DFT results

| compound | space group | system | theory | remark | result | expt. |
|---|---|---|---|---|---|---|
| rhombohedral Al4Ni2Co | R-3m, #166 | - | DFT (PBEsol) | - | volume 12.8 Å³ per atom | - |
| tetragonal Ge11Si | P-4m2, #115 | neutral Ge vacancy (V_Ge) (site 5 of 6), 48-atom cell, Ge-rich | SOGGA | doubtful: it includes the strain energy of another functional's geometry | formation energy 2.39 eV | - |
| Hf2ZrTiN4 | P4/mmm | C substituting for N (next to 4 Hf and 2 Zr), 1 in 16 | hybrid DFT (HSE06) | - | substitution energy 1.29 eV | - |
| Mg14CuAl | P-6m2 | neutral Al-on-Mg antisite (next to 2 Cu and 10 Mg), 48-atom cell | DFT (r2SCAN) | - | mean outward shift of the defect site's first shell of neighbours -0.122 Å | - |
| trigonal Ag3Pd2Pt | P-3m1, #164 | neutral Ag antisite on the Pt site (Ag_Pt), 36-atom cell, from the pure elements | LAK | doubtful: it includes the strain energy of another functional's geometry | formation energy 0.02 eV | - |
| tetragonal ZnY3 | P4/mmm, #123 | Ga-for-Zn substitution (Ga_Zn), 1 in 8 | r²SCAN+SOC | - | density of states within about 0.4 eV of the Fermi level 1.193 states/eV per atom | - |
| tetragonal Al5AuRu4 | P4/mmm, #123 | - | DFT (PBEsol) | - | density of states within about 0.2 eV of the Fermi level 0.541 states/eV per atom | - |
| monoclinic Cu2NaH2Se2O10 | C2/m, #12 | - | PBEsol+DMFT | - | largest lasting moment of a d shell in the paramagnet 0.466 μB; largest instantaneous moment of a d shell 0.898 μB | - |
| KNa5As2 | Immm | - | hybrid DFT (HSE06) | - | theoretical band gap 0.28 eV | - |
| orthorhombic W2Co4Si3Ge | Amm2, #38 | - | DFT (PBEsol) | - | volume 12.4 Å³ per atom | - |
| TaMo2C2 | C2/m | - | DFT (PBEsol) | - | volume 11.7 Å³ per atom | - |
| orthorhombic CaBa3Te4 | Cmmm, #65 | - | DFT (r2SCAN) | - | volume 41.2 Å³ per atom | - |
| tetragonal Ni4GeSi | P4mm, #99 | neutral Ni vacancy (V_Ni) (5-fold site), 24-atom cell | rSCAN | - | density of states within about 0.4 eV of the Fermi level 0.305 states/eV per atom | - |
| tetragonal Al5PSb4 | I-4, #82 | neutral Sb antisite on the P site (Sb_P), 40-atom cell, from the pure elements | DFT-LDA | doubtful: it includes the strain energy of another functional's geometry | formation energy 0.63 eV | - |
| cubic Ni7Zr4Ge6 | Im-3m, #229 | Ga-for-Ge substitution (Ga_Ge), 1 in 12 | PET-OMat-S (machine-learned potential) | - | substitution energy 0.13 eV | - |
| Te2Se | P63mc | sheet, 1 layer | r²SCAN+D3(BJ) | doubtful | ionization potential 5.84 eV | - |
| Sr4NiPd3In4 | Pm | - | SevenNet-l3i5 (machine-learned potential) | - | energy of mixing from SrPdIn and SrNiIn in the Pnma structure -2.374 meV/atom | - |
| chalcopyrite CdSiAs2 | I-42d | Ca substituting for Cd, 1 in 8 | r²SCANh | - | theoretical widest gap near the Fermi level 1.558 eV; theoretical gap between filled and empty levels 1.558 eV | undoped CdSiAs2 (chalcopyrite, I-42d): band gap 1.55 eV (at Γ) |
| tetragonal MoV(110) | P4/nmm, #129 | 10.8 Å film | DFT (PBEsol) | - | surface energy 3.01 J/m² | - |
| triclinic PtSnTe4 | P-1, #2 | - | rev-vdW-DF2 | - | lattice constant a 4.100 Å; lattice constant b 6.420 Å; lattice constant c 7.076 Å; density 7.897 g/cm³; mean distance to the nearest neighbour 2.762 Å; mean distance from Te to its 3 nearest neighbours 2.849 Å | - |
| rhombohedral CdMgTe2(11-20) | R3m, #160 | 6.9 Å film | PET-OMat-S (machine-learned potential) | - | surface energy 0.27 J/m² | - |
| triclinic ZrGe3S2Se6 | P1, #1 | - | r²SCAN+D3(BJ) | - | theoretical band gap 0.00 eV | - |
| tetragonal CoRu3V4(110) | P4/mmm, #123 | 4.2 Å film | DFT (PBEsol) | - | work function 4.66 eV | - |
| tetragonal Mo5Ta4(110) | I4/mmm, #139 | 13.6 Å film | MS0 | doubtful: it includes the strain energy of another functional's geometry | surface energy 2.84 J/m² | - |